At the HSE06 at r²SCAN's lattice level, the C_O-Cu_i associate in monoclinic hafnium(IV) oxide [P2_1/c, monoclinic] (q = -1, 4-coordinate O site, point group C1) shows a C–Cu bond length at the defect of 1.927 Å.
At the HSE06 on r²SCAN geometries level, an O atom (bonded to 1 In, 2 Ga and 1 Zn; to 1 In, 1 Ga and 1 Zn without the defect; 3.83 Å from the defect) at interstitial H (charge -1; as a hydroxyl; nearest metals Ga at 2.4 Å, Zn at 2.7 Å, In at 2.7 Å, Ga at 2.9 Å and Ga at 3.0 Å) in amorphous InGaZnO4 (remark: such values missed their lab check; a learned potential made the glass; metals trap two of the electrons, and in HSE06 such forms are almost never as stable as charge +1; includes a lasting rearrangement of the glass; the sign means little, as η is near 1) shows a C_Q(¹⁷O) of 1.75 MHz.
According to r²SCAN-D4//ωB97X-D3(BJ), the gas-phase dissociative ionization e⁻ + BFCl → BF⁺ + Cl + 2 e⁻ (remark: not checked against measurements) has a thermodynamic threshold (T = 0 K) of 13.99 eV.
According to B2GP-PLYP-D3(BJ)//ωB97X-D3(BJ), GeHFCl⁺ formation from gas-phase GeHF2Cl (e⁻ + GeHF2Cl → GeHFCl⁺ + F + 2e⁻) (remark: not checked against measurements) has a thermodynamic threshold (T = 0 K) of 13.86 eV.
According to one-shot HSE06 on r²SCAN+rVV10 orbitals and geometries, a free-standing (210) film of 11 cation layers cut from rock salt (Fm-3m) MgO (bare) (remark: not checked against measurements) has a surface formation energy (mean of both faces) of 1.74 J/m2 and an energy relative to the bulk rock salt (Fm-3m) phase of 387.3 meV per cation.
According to scalar-relativistic r²SCAN, an isolated Ti⁰–Hf⁰ atom pair (zero of energy at infinitely separated atoms, lowest electronic state obtained) (remark: not checked against measurements; r2SCAN's free Ti atom has a configuration that isn't the lowest in CCSD(T); lacks spin-orbit coupling, which matters here) has an interaction energy ΔE_int at 1.6 Å of 4.490 eV, an interaction energy ΔE_int at 1.8 Å of -0.149 eV and an interaction energy ΔE_int at 2 Å of -1.579 eV.
According to r²SCAN on r²SCAN+rVV10 geometries, a surface O atom (bonded to Si, and to Si of the adsorbate; 0.4 Å below the adsorbate-free surface's top heavy atom) beside the adsorbed product of the step O-H* + SiPh(OMe)3 → O-SiPh(OMe)2* + MeOH on α-cristobalite SiO2(101) surface with 4.9 single silanol groups per nm² (adsorbate coverage of 0.61 per nm²) (remark: the product may have lower forms) has a ground-state Bader charge of O of -1.63 e and a q_Bader(O) with the core hole (hole charge included) of -0.91 e.
According to rev-vdW-DF2, the reaction CH3C(CH3)O* + O* → CH3C(CH2)O* + OH* on Cu(111) has a d_TS(C-H), breaking bond of 1.34 Å, a transition-state H–O distance for the bond being formed of 1.28 Å, an abs(ν_imag) at the TS, rigid slab of 1089 cm-1, a total net Bader charge of the adsorbed species in the TS geometry of -1.07 e and a ZPE difference between transition state and initial state of -0.12 eV.
At the r2SCAN level, brittle cleavage parallel to the (111) crystallographic plane of moly disilicide (MoSi2) [I4/mmm, tetragonal] (C11b, Si termination on both faces, layer spacing 0.37 Å at the cleavage plane) shows a traction at a rigid opening displacement of 0.15 Å of 20.6 GPa, a traction at a rigid opening displacement of 0.3 Å of 32.0 GPa, a traction at a rigid opening displacement of 0.45 Å of 37.2 GPa, a traction at a rigid opening displacement of 0.6 Å of 38.3 GPa, a traction at a rigid opening displacement of 0.8 Å of 36.1 GPa and a traction at a rigid opening displacement of 1.05 Å of 30.0 GPa.
According to RPBE//rev-vdW-DF2, CH3C* → CH2C* + H* on C49 TiSi2(021) (Si-terminated, a < c < b setting) has an activation energy (E_a) relative to the adsorbed reactant state of 1.28 eV.
According to ωB97M-V//ωB97X-D3(BJ), CuI + Si2H6 → Cu(SiH3) + SiH3I (silylation, gas phase) has an Eckart tunneling correction factor for the highest transition state at 100 °C of 1, an Eckart tunneling correction factor for the highest transition state at 200 °C of 1, an Eckart tunneling correction factor for the highest transition state at 300 °C of 1 and an Eckart tunneling correction factor for the highest transition state at 400 °C of 1.
At the a collision-limit estimate on r²SCAN-D4//PBE0-D3(BJ) level, the gas-phase reaction Zr(NH2)(NMe2)3 → Zr(NMe2)3 + NH2 (remark: not checked against measurements) shows an upper limit of log10 k∞ (k∞ in s⁻¹) at 200 °C of -26.3, an upper limit of log10 k∞ (k∞ in s⁻¹) at 300 °C of -18.7 and an upper limit of log10 k∞ (k∞ in s⁻¹) at 400 °C of -13.4.
At the rev-vdW-DF2 level, CH on the (111) surface of rhodium precovered with 2.0 CN species per nm² (1.01 nm² surface supercell) (remark: this method missed its lab check on clean surfaces) shows a formation energy referenced to gas-phase CH4 and H2 of 0.63 eV and an E_ads − E_ads(clean surface), positive if weaker of 0.03 eV.
According to HSE06 on r²SCAN geometries, an O atom (neighbours Ga at 1.84 Å (which has 4 O), Ga at 1.96 Å (5 O), Ga at 2.04 Å (4 O); 2.48 Å from the defect) at an O vacancy (charge 0; the missing O was bonded to 3 Ga; nearest metals Ga at 1.4 Å, Ga at 1.6 Å, Ga at 2.1 Å, Ga at 3.0 Å and Ga at 3.4 Å) in amorphous Ga2O3 (remark: such values missed their lab check; a learned potential made the glass) has a C_Q(¹⁷O) of 6.26 MHz and an EFG tensor asymmetry of 0.83.
At the PBE0-D3(BJ)/SMD//B3LYP-D4 level, aq. H2O2 oxidation of Si(GeH3)2F-GeH3 (Si-Ge bond, SiGe cluster model) (stepwise oxidation mechanism, 3 additional explicit waters, etchant concentration 1 mol/L) (remark: this method missed its lab check; in ωB97M-V/SMD it lies below a neighboring minimum, so is no barrier from that side) shows a ΔG‡(TS1) vs. separated reactants (Si–O formation + H transfer, 25 °C) of 48.9 kJ/mol.
According to r²SCAN+rVV10, EtOH adsorbed on Ge(100)-(2×1), with one Cl on each dimer atom (adsorbed as the whole molecule, 0.78 per square nanometre) has a net atoms-in-molecules (Bader) charge on the adsorbate of -0.01 e and an E_vac(after adsorption) − E_vac(before adsorption) of -0.45 eV.